{"compound": "amorphous SiO2", "system": "one triplet O2 molecule, at one cell's lowest site, centred 3.03 Å from the nearest atom of the undisturbed glass, closest contact O to O 3.00 Å", "method": "rev-vdW-DF2 on r2SCAN+rVV10 geometries", "remark": "not checked against measurements; a learned potential made the glass; the search can miss sites where the gas takes an electron or reacts", "gas insertion energy E_ins (w.r.t. the free gas, negative for binding) [eV]": -0.22}
{"compound": "gas-phase reaction Y(OiPr)3 + NH3 → Y(NH2)(OiPr)2 + iPrOH", "method": "transition-state theory on CCSD(T)//PBE0-D3(BJ)", "remark": "not checked against measurements; the saddle lies below the separated products; the reactants first form a complex; the barrier from the reactants' complex may be much higher", "log10 of the pseudo-first-order rate constant in s⁻¹ at 100 Pa of co-reactant and 200 °C": -1.1, "log10 of the pseudo-first-order rate constant in s⁻¹ at 100 Pa of co-reactant and 300 °C": 0.6, "log10 of the pseudo-first-order rate constant in s⁻¹ at 100 Pa of co-reactant and 400 °C": 1.7}
{"compound": "dissociation of adsorbed CH2CH into adsorbed CH2 and CH on the Al-terminated Al3Ti(110) surface", "method": "harmonic transition-state theory on optB88-vdW//rev-vdW-DF2", "remark": "the same calculation in rev-vdW-DF2 missed its lab check on barriers", "log10 of the forward rate constant in s⁻¹ at 200 °C": 4.6, "log10 of the forward rate constant in s⁻¹ at 300 °C": 6.1, "log10 of the forward rate constant in s⁻¹ at 400 °C": 7.2, "log10(k_rev/s⁻¹) at 300 °C, per site at unit coverages": 3.6}
{"compound": "F-covered monoclinic HfO2(-111), 18.3 F atoms/nm²", "system": "reaction Hf* + 4 F* + 2 SiH4(g) → Hf vacancy + HfH2F2(g) + 2 SiH3F(g) at a top Hf atom (originally bonded to already come out onto the surface, 6.3 Å from its site, and has 6 F), rebuilt surface structure, A_cell = 1.31 nm²", "method": "r2SCAN+rVV10", "remark": "this method missed its lab check on which materials etch; the surface has many rebuilt forms, and lower ones may exist; the surface is metastable, as it has a lower form", "overall reaction energy per atom removed [eV]": 5.04}
{"compound": "bare W(110)", "system": "reaction Hf(NEtMe)4 → Hf(NEtMe)3* + NEtMe* (Hf(NEtMe)4 = tetrakis(ethylmethylamido)hafnium) at a full inhibitor layer of acetylacetone (enol) (bound by Hacac → C5H7O2* + ½ H2; 2.7 per nm²), 1.48 nm² cell", "method": "optB88-vdW//r2SCAN+rVV10", "remark": "not checked against measurements; from a constrained structure, not a true saddle", "transition-state level, with the zero of energy at the separated reactants [eV]": 5.28, "transition-state energy relative to the adsorbed state [eV]": 6.37, "ΔE_TS, inhibited minus uninhibited surface, each at its best site [eV]": 7.96}
{"compound": "amorphous In-Ga-Zn oxide (In:Ga:Zn = 3:1:2)", "system": "O atom (bonded to 2 In and 1 Zn; to 3 In and 1 Zn without the defect; 2.70 Å from the defect) at an O vacancy holding two H (charge 0; as two H on metals; the missing O was bonded to 1 In, 1 Ga and 2 Zn; nearest metals Zn at 1.9 Å, Ga at 1.9 Å, Zn at 2.2 Å, In at 2.8 Å and Ga at 3.4 Å)", "method": "r2SCAN", "remark": "such values missed their lab check; a learned potential made the glass", "C_Q(¹⁷O) [MHz]": 5.77, "η_Q": 0.13}
{"compound": "reaction TiCpCl3* → TiCpCl2* + Cl* on Si-terminated TiSi(210) (axes b < c < a)", "method": "rev-vdW-DF2", "remark": "this method missed its lab check", "activation energy (E_a) relative to the adsorbed reactant state [eV]": 0.13, "E_a,app (from the gas-phase reactant) [eV]": -1.95}
{"compound": "clean Si(100)-p(2×2) with buckled dimers", "system": "N atom (in C8H24N4Ta; bonded to 2 C and Ta, and to Si of the surface) of reacted Ta(NMe2)5 (split into C6H18N3Ta (on Si) and 2 × C2H6N (on Si)), surface coverage 0.85 nm⁻²", "method": "r2SCAN on r2SCAN+rVV10 geometries", "remark": "other products may be lower", "ground-state q_Bader(N) [e]": -1.49, "atoms-in-molecules (AIM) charge on N with the core vacancy present and its charge counted [e]": -1.31, "gain in QTAIM electron population of the adsorbate due to the core hole (exaggerates the charge transfer)": 0.22}
{"compound": "the gas-phase dissociative ionization e⁻ + MgCl(NMe2) → MgCl + NMe2⁺ + 2 e⁻", "method": "r2SCAN-D4//ωB97X-D3(BJ)", "remark": "not checked against measurements; a ground state's spin is unsure; the ion is taken intact, though it has a lower isomer", "thermodynamic threshold (T = 0 K) [eV]": 11.15}
{"compound": "bare bixbyite In2O3(111)", "system": "reaction In* + CF3COOH(g) → In(CF3COO)* + H* (on O) at a top In atom (originally bonded to 5 O), 1.78 nm² cell", "method": "ωB97M-V//r2SCAN+rVV10", "remark": "not checked against measurements; a state may be metastable", "ligand-uptake reaction energy [eV]": -2.54}
{"compound": "dissociative electron ionisation of an isolated MoCl5(AsH3) molecule into MoCl4(AsH3)⁺, atomic chlorine and 2 outgoing electrons", "method": "r2SCAN-D4//ωB97X-D3(BJ)", "remark": "not checked against measurements", "thermodynamic threshold (T = 0 K) [eV]": 10.19}
{"compound": "low-density amorphous InGaZnO4 (5.24 g/cm³)", "system": "Zn atom (bonded to 5 O; 3.77 Å from the defect) at interstitial H (charge +1; as a hydroxyl; nearest metals Zn at 2.5 Å, Zn at 2.6 Å, Zn at 2.6 Å, In at 2.7 Å and In at 3.2 Å)", "method": "r2SCAN", "remark": "such values missed their lab check; a learned potential made the glass; includes a lasting rearrangement of the glass", "QCC C_Q for Zn-67 [MHz]": 18.1, "η_Q": 0.16}
{"compound": "additional Mo atom in organosilicate glass (SiCOH) with a 25% fraction of CH2 bridging groups", "system": "for q = +3, averaged over cells with only the lowest-energy site of each counted", "method": "r2SCAN", "remark": "this method missed its lab check; the glass is a bond-switching model", "separation of the molybdenum atom from its closest neighbor [Å]": 2.11}
{"compound": "amorphous In-Ga oxide (In:Ga = 1:2)", "system": "Ga atom (with a share of the trapped electrons; neighbours O at 1.87, 1.89 and 1.93 Å; nearest metal In at 2.69 Å; 4.56 Å from the defect) at interstitial H (charge -1; as a hydroxyl; nearest metals Ga at 2.5 Å, In at 2.6 Å, Ga at 2.6 Å, In at 2.8 Å and Ga at 2.9 Å)", "method": "r2SCAN ΔSCF", "remark": "not checked against measurements; a learned potential made the glass; metals trap two of the electrons, and in HSE06 such forms are almost never as stable as charge +1; includes a lasting rearrangement of the glass; without the cell's charged background, about 0.2 eV higher per unit of positive charge", "Ga 2p chemical shift in binding energy, referenced to the average of all Ga sites in the defect-free film [eV]": -0.27}
{"compound": "Li_i in amorphous TiO2", "system": "defect charge +1, ensemble average over cells", "method": "r2SCAN", "remark": "not checked against measurements; a learned potential made the glass", "overall barrier to travel 10 Å from the most stable position [eV]": 1.38}
{"compound": "gas-phase dissociative electron attachment e⁻ + SiEt2Cl → SiEt2⁻ + Cl", "method": "B2GP-PLYP-D3(BJ)//ωB97X-D3(BJ)", "remark": "not checked against measurements", "thermodynamic threshold (T = 0 K) [eV]": 3.32}
{"compound": "H3PO4-mediated Si–N bond scission in the SiCN model cluster Si(NH2)3-NHCH3 in water", "system": "plus 3 explicit H2O, etchant conc. 1 M, proceeding associatively", "method": "ωB97M-V/SMD//B3LYP-D4", "remark": "this method missed its lab check", "relative electronic energy of the pre-reactive complex (separated reactants set to zero) [kJ/mol]": -99.7, "electronic energy ΔE of transition state 1 (hydrogen transfer and Si–O bond formation) referenced to the free reactants [kJ/mol]": -82.1, "electronic energy of the first intermediate (adduct) relative to the separated reactants [kJ/mol]": -181.5, "electronic energy of the hydrogen-transfer transition state (TS2) referenced to the infinitely separated reactants [kJ/mol]": -143.7, "electronic energy of the second reaction intermediate (adduct) measured from the reactants at infinite separation [kJ/mol]": -168.7, "electronic energy change from the separated reactants to the third transition state, in which a new Si–O bond is formed [kJ/mol]": -149.6}
{"compound": "iridium monosilicide", "space_group": "Pnma", "system": "random distribution of interstitial oxygen, defect-to-lattice-site ratio 3.0:100, frozen ions, orientationally averaged", "method": "PBEsol + Kubo-Greenwood", "remark": "not checked against measurements; part may come from the host's own distortion", "residual resistivity ρ_0 [μΩ cm]": 202, "specific residual resistivity of the defects ρ_0/c [μΩ cm per % of sites]": 67}
{"compound": "NiAl", "space_group": "Pm-3m", "system": "in biaxial tension in (111), equal strains in the plane, free along its normal", "method": "r2SCAN", "stiffness of the softest long-wavelength acoustic mode at 6% biaxial strain [GPa]": 20.3, "stiffness of the softest long-wavelength acoustic mode at 8% biaxial strain [GPa]": 16.0}
{"compound": "krypton–palladium neutral-atom pair in isolation", "system": "lowest state found, referenced to the free atoms", "method": "scalar-relativistic ωB97M-V", "remark": "not checked against measurements", "V(r = 0.3 Å) [eV]": 10031.7, "V(r = 0.35 Å) [eV]": 6769.2, "V(r = 0.4 Å) [eV]": 4805.0, "V(r = 0.45 Å) [eV]": 3397.4, "V(r = 0.5 Å) [eV]": 2430.3, "V(r = 0.6 Å) [eV]": 1351.8}
{"compound": "B-doped rocksalt AlN with 12.5% of the cation sites substituted", "system": "cell and ions relaxed to zero stress, single Al42B6N48 SQS cell", "method": "r2SCAN+rVV10", "remark": "not checked against measurements", "cell parameter a [Å]": 4.045}
{"compound": "clean (111) facet of Cu", "system": "reaction HfCp(NMe2)3 → C11H22HfN3* + H* (by C-H scission; HfCp(NMe2)3 = (cyclopentadienyl)tris(dimethylamido)hafnium) at a full inhibitor layer of 1-octanethiol (bound by OctSH → C8H17S* + ½ H2; 6.1 per nm²), less one molecule per cell,, in-plane cell area 1.48 nm², pressure of the gas 10 Pa", "method": "transition-state theory on optB88-vdW//r2SCAN+rVV10", "remark": "not checked against measurements; a lower path may exist; a surface atom is drawn up, over an unknown barrier; from a constrained structure, not a true saddle; the final products' energy is unknown; with estimated vibrations", "log10(net TOF / s⁻¹) at 150 °C, without competing reactions": -57.6, "log10(net TOF / s⁻¹) at 250 °C, without competing reactions": -47.1, "log10(net TOF / s⁻¹) at 350 °C, without competing reactions": -39.9}
{"compound": "aluminum nitride", "system": "point defect Al_i, in the q = -1 charge state", "method": "r2SCAN", "remark": "such values missed their lab check", "initial-state N 1s core-level binding energy shift relative to the pristine crystal for an atom 3.5 Å from the defect center [eV]": -0.78, "initial-state N 1s core-level shift (CLS) in binding energy vs. pristine bulk, mean over 2 atoms 4.0 Å from the defect centre [eV]": -0.72, "initial-state N 1s core-level binding energy shift relative to the pristine crystal for an atom 4.2 Å from the defect center [eV]": -0.83}
{"compound": "CrB-type strontium monosilicide", "system": "after r2SCAN structural relaxation, unit cell with c < a < b", "method": "PBEsol + Boltzmann transport with a constant mean free path", "remark": "not checked against measurements", "transverse Lorentz-force magnetoresistance Δρ/ρ (mean over three axes, B × MFP = 100 T nm) [%]": 1.0, "transverse Lorentz-force magnetoresistance Δρ/ρ (mean over three axes, B × MFP = 1000 T nm) [%]": 50, "relative resistivity change from orbital motion in a longitudinal magnetic field, averaged over three axes at Bℓ = 100 T nm [%]": 0.35, "relative resistivity change from orbital motion in a longitudinal magnetic field, averaged over three axes at Bℓ = 1000 T nm [%]": 10}
{"compound": "monoclinic ZrO2", "space_group": "P21/c", "system": "Te on O's site, on the O site with 3 Zr neighbours at a mean 2.09 Å, net spin 0 μB at charge 0 and 1 μB at charge -1", "method": "DD-r2SCAN", "remark": "from an extrapolated curve; such barriers missed their lab check, and real ones can be far lower", "classical barrier to electron trapping by the defect in charge state 0, from configuration-coordinate curves [eV]": 0.00, "Marcus barrier for conduction-band electron capture by the 0 charge state [eV]": 0.01}
{"compound": "monoclinic HfO2", "space_group": "P21/c", "system": "Al on Hf's site next to interstitial H, charge -1, spin 1/2, about C1 symmetry, nucleus: Hf with 7 O at 2.07 to 2.23 Å, 3.26 Å from the atom with the most spin", "method": "PBEsol on HSE06 geometries", "remark": "this charge is never the stable one", "spin density integrated over the atom's Voronoi cell [electrons]": 0.128}
{"compound": "Be-doped rock-salt MgO (4 Be replacing Mg in 16 formula units)", "system": "one quasi-random supercell, film orientation: (111), biaxial strain: +2%, space group: P1, pseudocubic axes: a ≤ b ≤ c", "method": "PBEsol on r2SCAN+rVV10 geometries", "remark": "this method missed its lab check; for one orientation of the dopants", "a-axis high-frequency permittivity ε_∞": 3.18, "ε_∞ along b": 3.19, "optical-frequency dielectric constant for E ∥ c": 3.18}
{"compound": "sodium–bismuth neutral-atom pair in isolation", "system": "lowest state found, referenced to the free atoms", "method": "scalar-relativistic PBE0", "remark": "not checked against measurements; lacks spin-orbit coupling, which matters here", "V(r = 1.5 Å) [eV]": 16.76, "V(r = 1.6 Å) [eV]": 11.92, "V(r = 1.8 Å) [eV]": 5.920, "V(r = 2 Å) [eV]": 2.770, "V(r = 2.2 Å) [eV]": 0.801, "V(r = 2.4 Å) [eV]": -0.297}
{"compound": "Si2ON2", "space_group": "Cmc21", "system": "Pd on Si's site", "method": "HSE06", "nearest-neighbor Pd-O distance (charge state +1) [Å]": 1.88, "off-centre displacement of the Pd atom at charge +1 [Å]": 0.27, "nearest-neighbor Pd-O distance (charge state 0) [Å]": 1.92, "off-centre displacement of the Pd atom at charge 0 [Å]": 0.36, "nearest-neighbor Pd-O distance (charge state -1) [Å]": 1.94, "off-centre displacement of the Pd atom at charge -1 [Å]": 0.43}
{"compound": "LuGe2", "space_group": "Cmcm", "system": "(010) top surface, current in that plane and perpendicular to [001], single crystal with fully diffuse surfaces", "method": "r2SCAN + a Boltzmann size-effect model", "remark": "not checked against measurements; its bulk resistivity comes from a calculation that missed its lab check", "thin-film resistivity at 295 K and 5 nm thickness [μΩ cm]": 28.6, "thin-film resistivity at 295 K and 10 nm thickness [μΩ cm]": 25.3, "thin-film resistivity at 295 K and 20 nm thickness [μΩ cm]": 23.7}
{"compound": "a-In–Ga–Zn–O with cation ratio In:Ga:Zn = 2:1:2", "system": "O atom (bonded to 2 In and 2 Zn; to 2 In and 1 Zn without the defect; 3.02 Å from the defect) at interstitial H (charge +1; as a hydroxyl; nearest metals Zn at 2.5 Å, Zn at 2.5 Å, Zn at 2.5 Å, In at 2.6 Å and In at 2.7 Å)", "method": "r2SCAN", "remark": "not checked against measurements; a learned potential made the glass; the structure isn't a minimum in HSE06; without the cell's charged background, about 0.2 eV higher per unit of positive charge; with the core hole its sign may differ", "ΔE_B(O 1s, initial state) with respect to the pristine-film O average [eV]": 0.03, "O 1s binding energy shift in the initial-state approximation, relative to the same atom without the defect [eV]": 0.58}
{"compound": "Nb(110) with 3.3 F/nm² on the terrace", "system": "etch step *NbF + *F → NbF2(g) (the Nb is an adatom, and takes F from the terrace), 1.23 nm² surface cell", "method": "RPBE//r2SCAN+rVV10", "remark": "not checked against measurements", "ΔE_rxn (to adsorbed products) [eV]": 0.47, "ΔE_reaction (product adsorbed, most stable form found) [eV]": -0.43}